Simulation summary

Calculations on a Br atom (in Br3Zr; bonded to Zr, and to Zr of the surface) of the adsorbed product of the step O-H* + ZrBr4 → O-ZrBr3* + HBr on hydroxylated monoclinic ZrO2(-111), with 4.5 bridging OH per nm² (coverage 0.75 per nm²) with r2SCAN+rVV10 (remark: the product may have lower forms) yield a bonded Br–Zr distance of 2.86 Å, a bond length between adsorbate Br and surface Zr of 2.89 Å and a perpendicular height above the outermost heavy atom of the adsorbate-free substrate of 1.3 Å.